First-principles data

According to PET-OMat-S (machine-learned potential), HfPd6Ag (Amm2, #38) has a volume per atom of 16.1 Å^3/atom.